Simulation summary

orthorhombic Cd3Se2Te (No. 36) | DFT-PBEsol | theoretical largest energy gap near the Fermi level 0.572 eV | theoretical E_gap (HOMO-LUMO) 0.572 eV
trigonal GaSc2N3 (No. 156), neutral Ga antisite on the Sc site (site 2 of 4), 36-atom cell | r2SCAN+rVV10 | theoretical largest energy gap near the Fermi level 2.415 eV | theoretical E_gap (HOMO-LUMO) 2.415 eV
W4S5Se3 (P1), neutral S-on-Se antisite (site 3 of 3), 24-atom cell | r2SCAN+rVV10 | theoretical largest energy gap near the Fermi level 0.966 eV | theoretical E_gap (HOMO-LUMO) 0.966 eV
trigonal Hf2Si3C5 (No. 156), neutral Hf monovacancy (site 1 of 2), 30-atom cell | DFT (LDA) | theoretical largest energy gap near the Fermi level 0.848 eV | theoretical E_gap (HOMO-LUMO) 0.000 eV
pyrargyrite (silver thioantimonite), neutral Ag antisite on the Sb site, 28-atom cell | DFT-PBEsol | theoretical largest energy gap near the Fermi level 0.787 eV | theoretical E_gap (HOMO-LUMO) 0.000 eV [lab value: undoped Ag3SbS3 (R3c): band gap 1.77 eV (single crystal, thermal gap from intrinsic conductivity, conductivity vs temperature)]
monoclinic GeSi2N4 (No. 6), neutral N monovacancy (site 2 of 8), 28-atom cell | hybrid DFT (HSE06) | theoretical largest energy gap near the Fermi level 1.658 eV | theoretical E_gap (HOMO-LUMO) 1.129 eV | total spin magnetic moment of the cell 1 μB | maximum site-projected spin moment 0.203 μB
trigonal ordered Mg0.5Zn0.5O (No. 156) | DFT-PBEsol | theoretical largest energy gap near the Fermi level 1.244 eV | theoretical E_gap (HOMO-LUMO) 1.244 eV [lab value: Mg0.5Zn0.5O (alloy): band gap 4.5 eV (film, metastable solid solution)]
monoclinic Na2Cu2TeO6 (No. 12), neutral Te antisite on the Cu site, 33-atom cell | PBE0+D3(BJ)-ATM (remark: doubtful) | theoretical largest energy gap near the Fermi level 1.873 eV